Simulation summary

According to r²SCAN+D4, monoclinic ordered MgSiP1.5As0.5 (space group C2) has a theoretical E_gap of 1.54 eV.

According to DFT-r2SCAN, orthorhombic RuNiGaSi (space group Pmmm) has a theoretical E_gap of 0.00 eV.

According to PBEsol+DMFT, Ni2SiO4 (space group Fd-3m) (-0.8% biaxial strain in the (110) plane) has a theoretical E_gap of 5.59 eV.

According to LDA (VWN), trigonal Sn2MoS2Se4 (space group P-3m1) has a theoretical E_gap of 0.00 eV.

According to r²SCAN+SOC, monoclinic Mg2CdHgZn2Te6 (space group P2) (+2.4% biaxial strain in (001), no Poisson relaxation) has a theoretical E_gap of 0.56 eV.

According to optB88-vdW, tetragonal ordered In0.4Al0.6P0.2As0.8 (space group I-4m2) (pressure: 2 GPa) has a theoretical E_gap of 1.11 eV.

According to HSEsol+SOC, hexagonal titanium monotelluride (TiTe) (space group P-6m2) has a theoretical E_gap of 0.00 eV.

At the DFT-PBEsol level, orthorhombic TiGeO4 (space group Pmma) ((2+2) SL) shows a theoretical E_gap of 2.08 eV.

According to DFT-HSE06, hexagonal Ti2MoCu6 (space group P6/mmm) has a theoretical E_gap of 0.00 eV.

According to DFT (LDA), tetragonal Ru3ZnGa2 (space group P4/mmm) has a theoretical E_gap of 0.00 eV.

According to DFT-HSE06, trigonal TaMoSe2Te2 (space group P3m1) (-1.6% equibiaxial strain in (0001)) has a theoretical E_gap of 0.00 eV.

At the DFT-HSE06 level, Mg2HgZn2Te5 (space group R3m) (at 0.5 GPa) shows a theoretical E_gap of 1.47 eV.